Computed values

According to r2SCAN, H interstitial at the P-core Lomer dislocation in cubic indium(III) phosphide [F-43m] (Burgers vector 1/2⟨110⟩, line along ⟨110⟩, glide plane (001), core structure: 5/7 ring, one defect per 16.7 Å of line) (remark: the crystal between the cell's cores is strongly sheared) has a distance from H to its nearest atom (in the bulk, charge +1) of 1.42 Å and a Löwdin charge of H (in the bulk, charge +1) of -0.02 e.